AlN(0001), with three F for every four top Al atoms, surface Al atom (bonded to 3 N; 2.1 Å below the adsorbate-free surface's top heavy atom) beside reacted GaMe3 (split into C2H6Ga (on Al and F) and CH3 (on Al)), coverage 1.00 per nm²; r²SCAN ΔSCF on r²SCAN+rVV10 geometries (remark: its lab check passed, but had no case like this; the slab has an unscreened polarization field; the slab's own field lowers the top's lines by roughly 0.55 eV against the substrate's; its calibration, in a metal, may not carry over; other products may be lower); Al 2p3/2 core-level binding energy (CLBE, from the surface's pre-adsorption vacuum level, aligned to one measured peak): 80.68 eV